Calculated properties

Q: What does r2SCAN ΔSCF on r2SCAN+rVV10 geometries give for a surface Al atom (bonded to 5 O, and to O of the adsorbate; 2.0 Å below the adsorbate-free surface's top heavy atom) beside intact adsorbed butanal on Al2O3 (amorphous, 7.2 surface OH per nm²) (coverage 0.90 per nm²) (remark: one small patch, and a learned potential made the glass; the surface is metastable, as it has a lower form)?
A: The XPS chemical shift of Al 2p3/2 from the substrate component is 0.64 eV, the Al 2p3/2 initial-state shift vs. the substrate line is 0.53 eV and the final-state (screening) contribution to the Al 2p3/2 binding energy shift from the substrate line is 0.11 eV.

Task: estimate the r2SCAN + a Boltzmann size-effect model result for C54 titanium disilicide ((111) top surface, current in that plane and perpendicular to [1-10], single crystal with fully diffuse surfaces, with a the shortest axis and c the longest) (remark: not checked against measurements; its bulk resistivity comes from a calculation that missed its lab check).
Answer: 295 K resistivity of a square nanowire, 5 nm × 5 nm cross-section 36.0 micro-ohm cm, 295 K resistivity of a square nanowire, 10 nm × 10 nm cross-section 23.6 micro-ohm cm and 295 K resistivity of a square nanowire, 20 nm × 20 nm cross-section 17.4 micro-ohm cm